First-principles data

rev-vdW-DF2 gives an ordered monolayer of the phosphonic acid C4H11O3P (R-PO(OH)2 → RPO3H* + ½ H2, R = butyl) on bare ZrN(100) (3.82 molecules per nm², 2 per cell) a n(gauche) for the tail bonds of 0 per cell, an average number of bonds anchoring the adsorbate to the surface of 2 per molecule and an average distance from the adsorbate's O to the surface Zr atoms it is bonded to of 2.21 Å.